Calculations on a neutral O vacancy in PbMnO3 in C2/c with r2SCAN meta-GGA yield a change in net magnetic moment per vacancy of 0.00 μB.